Simulation summary

Compound  System  Method  Remark  O 1s BE shift (initial state only) vs. mean O BE of the defect-free film [eV]  Change in the atom's initial-state O 1s binding energy on introducing the defect [eV]
InGaZnO4 in the amorphous phase  O atom (bonded to 1 In, 2 Ga and 1 Zn; 3.66 Å from the defect) at interstitial H (charge -1; as H on metal; nearest metals Zn at 1.6 Å, Ga at 1.7 Å, Zn at 3.0 Å, Zn at 3.2 Å and Ga at 3.3 Å)  r²SCAN  not checked against measurements; a learned potential made the glass; usually not the lowest form at this charge; without the cell's charged background, about 0.2 eV higher per unit of positive charge; with the core hole its sign may differ  -0.08  -0.31